Computed values

Compound  Symmetry  Method  Result
SrLaMgRuO6  Pc  r²SCAN  average Bader volume of Sr 15.4 Å3; average Bader volume of La 17.7 Å3; average Bader volume of Mg 4.4 Å3; average Bader volume of Ru 9.5 Å3; average Bader volume of O 12.6 Å3
zinc-blende gallium bismuthide  -  r2SCAN+rVV10  average Bader volume of Ga 23.2 Å3; average Bader volume of Bi 39.8 Å3
In2Pd2Mg  P4/mbm, no. 127  r²SCAN  average Bader volume of Mg 7.2 Å3; average Bader volume of Pd 22.7 Å3; average Bader volume of In 20.2 Å3
TmAgTe2  P-3m1  r2SCAN+rVV10  average Bader volume of Ag 20.3 Å3; average Bader volume of Tm 16.2 Å3; average Bader volume of Te 37.0 Å3
SnHgPo  P4/nmm, no. 129  r2SCAN+rVV10  average Bader volume of Hg 29.5 Å3; average Bader volume of Sn 26.8 Å3; average Bader volume of Po 37.3 Å3
CsCl-type GaRh  -  r²SCAN  average Bader volume of Rh 16.2 Å3; average Bader volume of Ga 10.8 Å3
monoclinic thallium gallium diselenide  -  r2SCAN+rVV10  average Bader volume of Tl 30.9 Å3; average Bader volume of Ga 14.1 Å3; average Bader volume of Se 32.9 Å3
IrMn3Zr4  P2/m, no. 10  r²SCAN  average Bader volume of Zr 16.2 Å3; average Bader volume of Mn 18.9 Å3; average Bader volume of Ir 25.7 Å3
Gd4Si3S12  R3c, no. 161  r²SCAN  average Bader volume of Gd 16.9 Å3; average Bader volume of Si 5.5 Å3; average Bader volume of S 26.9 Å3
Au7MgCa2  P-4m2, no. 115  r²SCAN  average Bader volume of Ca 13.9 Å3; average Bader volume of Mg 6.2 Å3; average Bader volume of Au 25.5 Å3
HgPbK2F6  P4mm, no. 99  r²SCAN  average Bader volume of K 22.4 Å3; average Bader volume of Pb 23.3 Å3; average Bader volume of Hg 19.4 Å3; average Bader volume of F 17.6 Å3
RhLaCa2O6  P21/c, no. 14  r²SCAN  average Bader volume of Ca 12.1 Å3; average Bader volume of La 18.2 Å3; average Bader volume of Rh 10.2 Å3; average Bader volume of O 13.9 Å3
CdHg4Sc3  R-3m, no. 166  r²SCAN  average Bader volume of Sc 12.1 Å3; average Bader volume of Hg 28.3 Å3; average Bader volume of Cd 20.5 Å3
La3Cu4In7  C2/m  r²SCAN  average Bader volume of La 23.5 Å3; average Bader volume of Cu 18.8 Å3; average Bader volume of In 24.5 Å3
Ni4CuS8  F-43m, no. 216  r²SCAN  average Bader volume of Cu 13.4 Å3; average Bader volume of Ni 9.1 Å3; average Bader volume of S 20.3 Å3
PbNa4F6  Cmcm, no. 63  r²SCAN  average Bader volume of Na 7.9 Å3; average Bader volume of Pb 20.0 Å3; average Bader volume of F 16.1 Å3
AgMgLa  P-6m2, no. 187  r²SCAN  average Bader volume of La 27.1 Å3; average Bader volume of Mg 14.2 Å3; average Bader volume of Ag 36.3 Å3
Mn8Si2B3  Pmmn  r²SCAN  average Bader volume of Mn 10.5 Å3; average Bader volume of Si 15.3 Å3; average Bader volume of B 8.8 Å3
In4Ag4Ba3  C2/m, no. 12  r²SCAN  average Bader volume of Ba 29.9 Å3; average Bader volume of Ag 28.8 Å3; average Bader volume of In 32.1 Å3
Hf3SiO8  I-42m  r²SCAN  average Bader volume of Hf 9.8 Å3; average Bader volume of Si 2.8 Å3; average Bader volume of O 11.8 Å3
EuCsI2Cl  P4/mbm, no. 127  r2SCAN+rVV10  average Bader volume of Cs 45.9 Å3; average Bader volume of Eu 20.7 Å3; average Bader volume of I 57.6 Å3; average Bader volume of Cl 39.8 Å3
InHf2B  R-3m, no. 166  r²SCAN  average Bader volume of Hf 15.0 Å3; average Bader volume of In 29.4 Å3; average Bader volume of B 16.2 Å3
germanium(IV) sulfide  I-42d, no. 122  r²SCAN  average Bader volume of Ge 13.0 Å3; average Bader volume of S 29.8 Å3
ScMgZrCu  P4mm  r²SCAN  average Bader volume of Sc 12.7 Å3; average Bader volume of Mg 8.7 Å3; average Bader volume of Zr 31.5 Å3; average Bader volume of Cu 26.0 Å3
PaAc2Cs2S6  C2/m, no. 12  r2SCAN+rVV10  average Bader volume of Cs 39.4 Å3; average Bader volume of Ac 25.4 Å3; average Bader volume of Pa 20.6 Å3; average Bader volume of S 36.3 Å3
Fr2RbNbTe4  I-42m  r2SCAN+rVV10  average Bader volume of Fr 45.8 Å3; average Bader volume of Rb 32.3 Å3; average Bader volume of Nb 18.6 Å3; average Bader volume of Te 57.7 Å3
FeMgP  P4/nmm, no. 129  r²SCAN  average Bader volume of Mg 5.7 Å3; average Bader volume of Fe 12.4 Å3; average Bader volume of P 26.2 Å3
Pt3CoLa4  Pmm2, no. 25  r²SCAN  average Bader volume of La 22.4 Å3; average Bader volume of Pt 28.6 Å3; average Bader volume of Co 22.5 Å3
C42H18F8O4  P-1, no. 2  r2SCAN+rVV10  average Bader volume of C 9.3 Å3; average Bader volume of H 6.2 Å3; average Bader volume of O 18.7 Å3; average Bader volume of F 15.6 Å3
InPd2Sr  R-3m, no. 166  r²SCAN  average Bader volume of Sr 20.5 Å3; average Bader volume of Pd 25.8 Å3; average Bader volume of In 23.8 Å3
AlPtCe  Pnma, no. 62  r²SCAN  average Bader volume of Ce 20.5 Å3; average Bader volume of Pt 32.0 Å3; average Bader volume of Al 10.4 Å3
WAl2MnO8  Cmmm, no. 65  r2SCAN+U  average Bader volume of Mn 6.7 Å3; average Bader volume of Al 3.2 Å3; average Bader volume of W 8.3 Å3; average Bader volume of O 11.8 Å3